Q: What does PBEsol on r²SCAN+rVV10 geometries give for (001)-oriented polar orthorhombic Hf<sub>0.5</sub>Zr<sub>0.5</sub>O<sub>2</sub> (space group Pca2_1) between short-circuited tantalum-terminated TaN(111) electrodes (8 cation planes thick, ordered alloy, rock-salt TaN strained to fit the film, abrupt single-domain model, polarization counted from cubic fluorite, with 1 O removed for each outermost cation at its top interface) (remark: not checked against measurements; an electrode reconstructed; such voltages were far off in lab checks, mostly with the wrong sign)?
A: The built-in voltage (top electron barrier minus bottom, at zero displacement field) is -0.32 V.